DFT results

Formula, Case, Theory, Remark, Isotropic ⁷³Ge hyperfine coupling a [MHz], Axial ⁷³Ge hyperfine coupling b (A∥ = a + 2b) [MHz]
zincblende SiGe, "S(Si) defect, an ordered alloy, charge +1, spin 1/2, about Td symmetry, nucleus: Ge with 4 Si at 2.40 to 2.41 Å, 3.83 Å from the atom with the most spin, mean of 12 alike", r2SCAN on HSE06 geometries, the isotropic part lacks core polarization, -7.39, -0.34